O6ScV2Y (P-3m1) | MACE-MPA-0 (machine-learned potential) | lowest optical phonon at the zone centre (negative if imaginary) 82.63 cm⁻¹
chalcopyrite magnesium silicon nitride | CHGNet 0.3.0 (machine-learned potential) | lowest optical phonon at the zone centre (negative if imaginary) 216.0 cm⁻¹
Cd2Hg2S3Se (P3m1), under biaxial strain of +2% in the (10-10) plane, other dimensions fixed | GGA-PBE | lowest optical phonon at the zone centre (negative if imaginary) 24.71 cm⁻¹
wurtzite GeSi (P6_3mc) | GGA-PBEsol | lowest optical phonon at the zone centre (negative if imaginary) 66.98 cm⁻¹